DFT results

Task: estimate the r2SCAN+rVV10 result for (Zn, Ti) co-doped layered hexagonal GaN with 12.5% Zn and 12.5% Ti on the cation sites, layers held flat (fully relaxed Ga36Zn6Ti6N48 supercell, one special quasi-random structure).
Answer: effective coordination number of Ga 3.6, average bond distance of Ga to its bonded neighbors 1.950 Å, effective coordination number of Ti 4.1, average bond distance of Ti to its bonded neighbors 1.966 Å, effective coordination number of Zn 3.7 and average bond distance of Zn to its bonded neighbors 2.020 Å

Q: What does r2SCAN+rVV10 give for rock salt GaN with Ca on 4.17% of the cation sites and Zr on 4.17% of the cation sites (stress-free, one quasi-random Ga44Ca2Zr2N48 cell)?
A: The effective coordination number of Ga is 5.9, the average bond distance of Ga to its bonded neighbors is 2.113 Å, the effective coordination number of Zr is 6.0, the average bond distance of Zr to its bonded neighbors is 2.193 Å, the effective coordination number of Ca is 6.0 and the average bond distance of Ca to its bonded neighbors is 2.303 Å.